DFT results

Task: estimate the PBE+D3(BJ) result for AlGaIn2O6 (#146) (remark: doubtful: it includes the strain energy of another functional's geometry).
Answer: mixing energy relative to Ga3AlO6 and In3AlO6 in the R3 structure 6.331 meV/atom